DFT results

- (110)-oriented tetragonal In2GaTe3 surface (I4/mmm), film 9.1 angstroms in thickness: r²SCAN (remark: doubtful) average DOS within approximately ±0.2 eV of the Fermi level 0.372 states/eV per atom
- (110)-oriented cubic IrCo2Ga surface (F-43m), film 4.1 angstroms in thickness: r2SCAN+rVV10 average DOS within approximately ±0.2 eV of the Fermi level 0.594 states/eV per atom, largest local magnetic moment (spin contribution) 2.170 Bohr magnetons
- Zr6MoAg (C2/m), (100) surface, 11.6 Å film: BEEF-vdW average DOS within approximately ±0.2 eV of the Fermi level 1.101 states/eV per atom
- (100)-oriented orthorhombic La3Pd surface (Pnma), film 10.8 angstroms in thickness: rev-vdW-DF2 average DOS within approximately ±0.2 eV of the Fermi level 1.307 states/eV per atom
- (110)-oriented cubic ZrCoNiZn surface (F-43m), film 4.2 angstroms in thickness: r2SCAN+rVV10 (remark: doubtful) average DOS within approximately ±0.2 eV of the Fermi level 0.641 states/eV per atom
- MgCoGa2, (010)-cut slab, slab thickness of about 7 Å, indexed in the ordered cell, Ga atoms nearest the surface replaced with In: r²SCAN average DOS within approximately ±0.2 eV of the Fermi level 0.611 states/eV per atom
- IrTe5, (010)-cut slab, slab thickness of about 8 Å: v2-sregTM average DOS within approximately ±0.2 eV of the Fermi level 0.596 states/eV per atom
- Co, (0001) film, about 15 Å thick: HSE06 average DOS within approximately ±0.2 eV of the Fermi level 0.242 states/eV per atom, spin polarization around the Fermi energy -14.45 %, largest local magnetic moment (spin contribution) 2.139 Bohr magnetons